First-principles data

fluorinated monoclinic HfO$_{2}$($\bar{1}$11) surface (18.3 F/nm²), surface Hf atom (bonded to 4 F and 4 O; 2.2 Å below the adsorbate-free surface's top heavy atom) beside intact adsorbed MoF6, adsorbate coverage of 0.76 per nm²
functional: r2SCAN ΔSCF on r2SCAN+rVV10 geometries
remark: its lab check passed, but had no case like this; the surface is metastable, as it has a lower form; a bond of the surface opens; less sure for a transition metal in a compound
Hf 4f7/2 BE shift from the substrate signal: 1.02 eV
initial-state part of BE(Hf 4f7/2) − BE(substrate Hf 4f7/2): 0.68 eV
core-hole screening contribution to the Hf 4f7/2 BE shift relative to the substrate signal: 0.34 eV

ZrO$_{2}$ + 3.12 at.% Ga + 3.12 at.% V (cation basis), orthorhombic Pbca, antipolar, stress-free, Zr$_{30}$GaVO$_{64}$ SQS supercell, one configuration
functional: r2SCAN+rVV10
V/N$_{cation}$: 33.29 Å³

wurtzite GaN, pair made of gallium-site lithium and gallium-site indium, charge -2, Cs symmetry, local vibrational mode: the 6th highest of 9, mostly of atoms other than the defect's Li, in a phonon gap
functional: r²SCAN
remark: its lab check passed, but had no case like this
harmonic isotope shift for ⁷Li → ⁶Li substitution at the defect Li site: 1.0 cm⁻¹

alpha-Al$_{2}$O$_{3}$ in R$\bar{3}$c, #167, pair made of aluminum-site yttrium and aluminum-site lanthanum, energetically preferred configuration in each charge state
functional: HSE06
remark: not checked against measurements
change in defect formation energy at -1.5% volumetric strain under hydrostatic deformation, charge state 0: 736 meV
change in defect formation energy at +1.5% volumetric strain under hydrostatic deformation, charge state 0: -720 meV
ΔE$_{form}$ (-2% biaxial strain, (001) plane, q = 0): 2139 meV
ΔE$_{form}$ (+2% biaxial strain, (001) plane, q = 0): -2001 meV
ΔE$_{form}$ (-1% strain, uniaxial stress ∥ [100], q = 0, most stable orientation): 345 meV
ΔE$_{form}$ (+1% strain, uniaxial stress ∥ [100], q = 0, most stable orientation): -380 meV